[ωB97X-D3(BJ)] reactant adduct in the vapor-phase protolysis step Ta(OH)₂F₃ + H₂O → Ta(OH)₃F₂ + HF, singlet: distance between the Ta and F atoms whose bond is broken in the reaction = 1.91 Å, Mayer bond order of the reaction's scissile Ta–F bond = 0.96, distance between the H and O atoms whose bond is broken in the reaction = 0.97 Å, Mayer bond order of the reaction's scissile H–O bond = 0.96, distance between the Ta and O atoms that become bonded in the reaction = 2.32 Å, Ta-O MBO (bond formed on reaction) = 0.33